DFT results

compound & symmetry & case & functional & remark & result \\
\hline
Mg2Zn3SSe4 & No. 1 & - & DFT (PBEsol) & - & bulk modulus K 60 GPa \\
KGaH2 & No. 63 & (0 0 1) facet, 13.5 Å slab & DFT (PBEsol) & - & theoretical min. direct gap 0.440 eV \\
CaMnF6 & No. 149 & - & DFT (r2SCAN) & - & maximum site-projected spin moment 2.568 μB \\
ThS2 & Fm-3m & (311) surface, 11.9 Å film & HSE12s & - & theoretical min. direct gap 3.052 eV \\
Fr2AsOF5 & I4mm & (100) surface, 6.4 Å film & SCAN & - & valence band maximum below the vacuum level 5.95 eV \\
NbWO4 & No. 109 & neutral W-on-Nb antisite defect, 36-site supercell & DFT (r2SCAN) & - & average outward movement of the atoms coordinating the defect site -0.055 angstrom; maximum displacement of a host atom from its unrelaxed position 0.076 angstrom \\
RbSc5Te8 & No. 12 & - & hybrid DFT (HSE06) & - & theoretical electronic band gap 1.11 eV \\
KBiTe2 & No. 166 & (11-20) facet, 6.8 Å slab & hybrid DFT (HSE06) & - & valence band maximum below the vacuum level 4.62 eV \\
La4RhPd & P4/mcc & - & WC & - & DOS within ~0.4 eV of E_F 1.194 states/eV per atom \\
Ca2PbBr6 & No. 162 & (10-10) facet, 12.6 Å slab & DFT (LDA) & - & valence band maximum below the vacuum level 6.70 eV \\
Ir4AgRh2 & No. 38 & - & hybrid DFT (HSE06) & doubtful: it includes the strain energy of another functional's geometry & formation energy from the elements 0.21 eV per atom \\
LaGaAl3 & I4mm & (100) surface, 6.4 Å film & DFT (PBEsol) & - & surface formation energy 1.08 J m⁻² \\